First-principles data

F-43m ZnSe(110) on Pca21 Bi2MoO6(100)
functional: r2SCAN+rVV10 with HSE06 band edges
valence offset (film less substrate): 2.36 eV
conduction offset (film less substrate): 1.66 eV

Sc<sub>2</sub>NbMoC<sub>3</sub>H in No. 160
functional: r²SCAN
work of adhesion to Mg(0001) by r2SCAN: 3.09 J/m²
wetting ratio with Mg(0001) by r2SCAN: 2.53

Ce(111)/scheelite-structured LiYF<sub>4</sub>(112) interface
functional: r2SCAN+rVV10
spacing: 2.03 Å

Fm-3m CaS(100) with a Fm-3m Au(110) overlayer, fit 2
functional: r2SCAN+rVV10
remark: this method failed a lab check: work of separation
work of separation: 0.947 J/m²